First-principles data

Calculations on zinc-blende SiC (3C, F-43m) with 3.12% Sb substitution on the C sublattice (1.5×10²¹ dopants/cm³) (neutral dopants on a regular lattice, r2SCAN cell of the dopant-free crystal, SOC off) with HSE06 on r2SCAN geometries (remark: not checked against measurements) yield a mean energy of the lowest Sb p level in the valence band (above the valence band edge) of -0.810 eV, a bottom of the lowest Sb p level in the valence band (above the valence band edge) of -0.810 eV, a top of the lowest Sb p level in the valence band (above the valence band edge) of -0.810 eV, a filling of the lowest Sb p level in the valence band of 100 % and a share on Sb of the lowest Sb p level in the valence band of 36 %.